{"compound": "In on CdS(10-10)", "method": "r²SCAN", "interface energy [J/m²]": -0.110}
{"compound": "hexagonal GaS(0001) on a cubic CdSe(110) substrate", "method": "r²SCAN+rVV10", "work of separation [J/m²]": 0.194, "shortest distance across [Å]": 3.49, "interface dipole [eV]": -0.142}
{"compound": "orthorhombic InS(010) on a cubic CdTe(110) substrate", "method": "r²SCAN+rVV10", "work of separation [J/m²]": 0.502, "shortest distance across [Å]": 2.54, "interface dipole [eV]": 1.10}
{"compound": "fcc Pt(100) on a CsCl-type TlCl(100) substrate", "method": "r²SCAN+rVV10", "remark": "this method failed a lab check: work of separation", "work of separation [J/m²]": 0.908}
{"compound": "interface between Ho and AlGaAs2(001)", "method": "r²SCAN", "interface energy [J/m²]": -2.85}
{"compound": "hexagonal TaSi2(10-10) on a cubic YZn(100) substrate", "method": "r²SCAN+rVV10", "work of separation [J/m²]": 3.12, "shortest distance across [Å]": 2.67, "contact potential [eV]": 1.43}
{"compound": "Al(111) on Al2O3(0001) (corundum structure)", "method": "r²SCAN+rVV10 with HSE06 band edges", "electron barrier [eV]": 4.41, "measured": "Al on Al2O3: Schottky barrier for electrons = 1.49 eV (film, 298 K, evaporated oxide, base electrode interface, photoemission)"}
{"compound": "P63/mmc La(0001) on R-3 MgTiO3(0001)", "method": "r²SCAN+rVV10", "shortest distance across [Å]": 2.36, "interface dipole [eV]": 1.20}
{"compound": "Ga0.75In0.25As/Al0.125Ga0.875As0.75P0.25 heterostructure, (001) orientation, at the in-plane lattice constant of GaAs", "method": "HSE06+SOC", "electron barrier from the first layer into the second [eV]": 0.449, "hole barrier from the first layer into the second [eV]": 0.254, "calculated first layer's gap [eV]": 0.950, "calculated second layer's gap [eV]": 1.65}
{"compound": "cubic AuZn(100) on a cubic InP(110) substrate", "method": "r²SCAN+rVV10", "remark": "this method failed a lab check: work of separation", "work of separation [J/m²]": 1.30}
{"compound": "P63/mmc VP(10-10) on Fm-3m Au(100)", "method": "r²SCAN+rVV10", "work of separation [J/m²]": 2.19, "shortest distance across [Å]": 2.35, "contact potential [eV]": -0.214}
{"compound": "Cmmm Ta5B6(111) on I4/mcm Ta2B(211)", "method": "r²SCAN+rVV10", "work of separation [J/m²]": 4.62, "shortest distance across [Å]": 2.14, "contact potential [eV]": -0.115}
{"compound": "P63/mmc InGaO3(0001) on Immm Sr2PdO3(101)", "method": "r²SCAN+rVV10", "work of separation [J/m²]": 0.982, "shortest distance across [Å]": 1.87, "interface dipole [eV]": 2.61}
{"compound": "trigonal NiTe2(0001) on a rhombohedral GeSb2Te4(0001) substrate", "method": "r²SCAN+rVV10", "remark": "this method failed a lab check: work of separation", "work of separation [J/m²]": 0.310}
{"compound": "tetragonal ZnSnAs2(100) on a cubic BaSnO3(100) substrate, fit 2", "method": "r²SCAN+rVV10", "work of separation [J/m²]": 1.39, "shortest distance across [Å]": 1.98, "interface dipole [eV]": -0.112}
{"compound": "tetragonal Mo5Si3(100) on top of cubic CaSe(100)", "method": "r²SCAN+rVV10 with HSE06 band edges", "remark": "this method failed a lab check: a barrier's change between two metals on one substrate", "electron barrier [eV]": 0.737, "hole barrier [eV]": 2.11}
{"compound": "AlOF", "space_group": "Pmmn", "system": "(001) surface", "method": "r²SCAN", "ionization potential [eV]": 8.24}
{"compound": "hexagonal TaSi2(0001) on an orthorhombic Ag2BaSnSe4(010) substrate", "method": "r²SCAN+rVV10", "shortest distance across [Å]": 2.46, "interface dipole [eV]": -0.505}
{"compound": "hexagonal Pt2Si3(10-10) on an orthorhombic Sb2S3(100) substrate", "method": "r²SCAN+rVV10", "remark": "this method failed a lab check: work of separation", "work of separation [J/m²]": 0.792}
{"compound": "Sb2Te3 on GaS", "method": "r²SCAN+rVV10 with HSE06 band edges", "remark": "this method failed a lab check: barrier for holes", "hole barrier from the lower sheet into the upper [eV]": -1.63}
{"compound": "InAs/In0.75Al0.0625Ga0.1875As0.875Sb0.125 heterostructure, (001) orientation, at the in-plane lattice constant of InAs", "method": "HSE06+SOC", "electron barrier from the first layer into the second [eV]": 0.0888, "hole barrier from the first layer into the second [eV]": -0.118, "calculated first layer's gap [eV]": 0.300, "calculated second layer's gap [eV]": 0.271}
{"compound": "orthorhombic Nb3B4(101) on a tetragonal HfH2(101) substrate", "method": "r²SCAN+rVV10", "work of separation [J/m²]": 3.56, "shortest distance across [Å]": 1.92, "contact potential [eV]": 0.848}
{"compound": "TiTe2–1L-ZrSe2 interface", "method": "r²SCAN+rVV10", "unrelaxed work of separation [J/m²]": 0.324, "spacing [Å]": 3.19, "work function of the contact [eV]": 5.04, "change of vacuum level on adding the sheet [eV]": 0.201}
{"compound": "Pt(111) on a CdF2(111) substrate", "method": "r²SCAN+rVV10 with HSE06 band edges", "electron barrier [eV]": 1.36}
{"compound": "tetragonal AgAlS2(101) on a tetragonal BaTiO3(110) substrate, fit 2", "method": "r²SCAN+rVV10", "work of separation [J/m²]": 1.16, "shortest distance across [Å]": 1.77, "interface dipole [eV]": 2.53}
{"compound": "orthorhombic ScGe(010) on a perovskite GdScO3(001) substrate", "method": "r²SCAN+rVV10", "shortest distance across [Å]": 2.03, "interface dipole [eV]": -0.0280}
{"compound": "WS2/ZrS2 bilayer", "method": "r²SCAN+rVV10", "binding energy [meV/Å²]": 15.7, "spacing [Å]": 3.37, "interface dipole [eV]": -0.0568}
{"compound": "WSi", "space_group": "P4/nmm", "method": "r²SCAN, for its lowest face", "surface energy [J/m²]": 2.47, "work function [eV]": 4.52}
{"compound": "wolframite InNbO4(110)/tetragonal CuAlS2(110) heterojunction", "method": "r²SCAN+rVV10 with HSE06 band edges", "valence offset (film less substrate) [eV]": -2.49, "conduction offset (film less substrate) [eV]": -0.754}
{"compound": "Ba3Ta4O12", "space_group": "Im-3m", "method": "r²SCAN", "work of adhesion to Cu(001) by r2SCAN [J/m²]": 1.24, "wetting ratio with Cu(001) by r2SCAN": 0.35}
{"compound": "cubic GaP(110)/zircon-type HfSiO4(101) heterojunction, fit 2", "method": "r²SCAN+rVV10 with HSE06 band edges", "valence offset (film less substrate) [eV]": 1.91, "conduction offset (film less substrate) [eV]": -3.17}
{"compound": "triclinic HfZrO4(101) [baddeleyite (-101)]/β-BaO2H2(001) heterojunction", "method": "r²SCAN+rVV10 with HSE06 band edges", "valence offset (film less substrate) [eV]": 0.224, "conduction offset (film less substrate) [eV]": -0.887}